Computed values

We ran DFT (PBEsol) on Al2As3Na2 in P2_1/c (-2.4% equibiaxial strain in (010)) and found that its calculated band gap is 1.09 eV.